First-principles data

With HSE06+BSE, we obtain for gamma-TaNO (-4.5% [001] uniaxial strain) a lowest direct exciton binding energy of 0.283 eV, an optical gap (lowest bright exciton) of 3.221 eV and a refractive index at 589 nm including excitonic effects of 2.788. Calculations on GaPOS3 in P1 (+2.4% uniaxial strain along [001]) with G0W0+BSE yield a lowest direct exciton binding energy of 0.629 eV, an optical gap (lowest bright exciton) of 4.811 eV and a refractive index at 589 nm including excitonic effects of 2.205. Calculations on inverse spinel Mg2TiO4 in Imma, orthorhombic with HSE06+BSE yield a lowest direct exciton binding energy of 1.021 eV, an optical gap (lowest bright exciton) of 3.438 eV and a refractive index at 589 nm including excitonic effects of 2.119. Experimentally, Mg2TiO4 (cubic, Fd-3m) has a refractive index of 1.959 (at 589 nm). Calculations on α-quartz SiO2 in P3221, trigonal with HSE06+BSE yield a lowest direct exciton binding energy of 1.322 eV and a refractive index at 589 nm including excitonic effects of 1.587. When SiO2 (P3221) is measured, the exciton binding energy is 0.6 eV (α-quartz, single crystal, approximate, absorption edge minus first exciton peak) and the refractive index is 1.544 (quartz, at 589 nm, birefringent). With HSE06+BSE, we obtain for Rb3HCl2 in P-3m1, trigonal a lowest direct exciton binding energy of 1.352 eV, an optical gap (lowest bright exciton) of 3.458 eV and a refractive index at 589 nm including excitonic effects of 1.775. Calculations on Mg4ZnO5 in Immm (at 8 GPa) with HSE06+BSE yield a lowest direct exciton binding energy of 0.544 eV and a refractive index at 589 nm including excitonic effects of 1.848. Calculations on BSiPN4 in R3, rhombohedral with HSE06+BSE yield a lowest direct exciton binding energy of 0.852 eV, an optical gap (lowest bright exciton) of 5.219 eV and a refractive index at 589 nm including excitonic effects of 2.025. With HSE06+BSE, we obtain for BaLuO6Br in P312, trigonal (at a pressure of 9 GPa) (remark: doubtful) a lowest direct exciton binding energy of 1.094 eV. With HSE06+BSE, we obtain for CaO ((111)-plane biaxial strain: -0.8%) a lowest direct exciton binding energy of 0.481 eV, an optical gap (lowest bright exciton) of 5.120 eV and a refractive index at 589 nm including excitonic effects of 2.044. Measurements on unstrained CaO (lime, Fm-3m) find a refractive index of 1.838 (at 589 nm). Calculations on GaNbO4 in I-4, tetragonal with HSE06+BSE yield a lowest direct exciton binding energy of 2.526 eV, an optical gap (lowest bright exciton) of 4.270 eV and a refractive index at 589 nm including excitonic effects of 1.680. Calculations on InVO4 in I41/a, tetragonal with G0W0+BSE yield a lowest direct exciton binding energy of 0.532 eV and a refractive index at 589 nm including excitonic effects of 2.407. With HSE06+BSE, we obtain for ordered Mg0.5Hg0.5I in P63/mmc, hexagonal a lowest direct exciton binding energy of 0.746 eV, an optical gap (lowest bright exciton) of 2.840 eV and a refractive index at 589 nm including excitonic effects of 2.355.